First-principles data

HfGe2TiO8 in C2/m, ε_biax = +2% in the (010) plane, all other strains zero by GW (G0W0 from PBE) -> calculated band gap 2.99 eV
GaS (gallium(II) sulfide), sheet by DFT-r2SCAN -> ionisation energy 6.53 eV
ordered Sn0.375Ge0.625 in Pm, under 0.5 GPa pressure by vdW-DF-cx -> electronic DOS in a window of about ±0.4 eV centered on the Fermi energy 0.082 states/eV per atom
Co2Pt5NiSi8 in Cm by DFT-PBEsol -> formation energy -0.72 eV atom⁻¹
ordered SnS0.5Se0.5 in P2_1/m by HSE06@PBE -> calculated band gap 0.93 eV
InS (indium monosulfide), sheet by DFT (LDA) (remark: without LO-TO splitting) -> highest Γ-point phonon frequency 297 cm⁻¹
HfZrTi2O8 in Pm, +3% uniaxial strain along [010] by WC -> CBM effective mass 1.32 m0
Gd3CeO4 in Amm2, under 5 GPa pressure by DFT-PBE -> lattice constant a 3.768 Å, lattice parameter b 7.545 Å, c-axis length 10.66 Å, volumetric mass density 7.403 g cm⁻³, mean nearest-neighbour (NN) spacing 2.300 Å, shortest center-to-vertex distance in the Ce coordination polyhedron 2.287 Å
rock-salt germanium monosulfide in Fm-3m by vdW-DF-C09 -> formation energy -0.55 eV atom⁻¹; vs measured: GeS (orthorhombic, Pnma): formation enthalpy -69 kJ/mol, or -0.358 eV/atom
Hf3Ti4N7 in R-3m by PET-MAD-S 1.6 (machine-learned potential) (remark: without LO-TO splitting) -> highest Γ-point phonon frequency 560 cm⁻¹
AlIn2GaN2As2 in P2 by DFT-PBE -> shortest center-to-vertex distance in the In coordination polyhedron 2.325 Å, maximum first-shell bond length around indium 2.561 Å
Na6BiSbO8 in P2, -3% biaxial strain in the (100) plane by DFT-PBEsol -> average volume per atom 12.2 Å³ per atom